First-principles data

[DFT-r2SCAN] Os (P63/mmc), Mn migration by the vacancy mechanism, on Os's site, paired with a vacancy of Os: net atomic charge of Mn from Bader analysis, lowest-energy state = 0.80 e, magnetic moment of the manganese atom in the minimum-energy configuration = 3.02 Bohr magnetons, ground-state relaxation volume = -4.9 Å^3, shortest Mn–Os interatomic distance in the most stable configuration = 2.65 angstrom